First-principles data

Within r2SCAN meta-GGA, a Si dangling bond (backed by two Si and one Ge, a model of the Pb1 centre) near the interface of SiO₂ layer on Si₀.₅Ge₀.₅(001) strained to match silicon in-plane (1.0 Å into the Si0.5Ge0.5 from interface 1, Fermi level at the VBM of Si0.5Ge0.5, against H2 molecules) (remark: one site in one model; not checked against measurements) is found to have a formation energy from the H-passivated site (charge 0) of 0.99 eV and a formation energy from the H-passivated site (charge -1) of 1.30 eV.
Within DFT-LDA, polar orthorhombic (Pca21) Hf₀.₅Zr₀.₅O₂ with Ce on 6.25% of the cation sites (ε = 0% (biaxial), (111) film, Hf₁₅Zr₁₅Ce₂O₆₄ SQS supercell, uniform P reversal, spacer and polar layers trading places) (remark: not checked against measurements) is found to have a switching barrier of 42.7 meV per formula unit, an energy of the reversed state relative to the start, with the dopants left in place of -0.3 meV per formula unit and a spontaneous polarization (half the charge switched along c) of 53.4 μC/cm².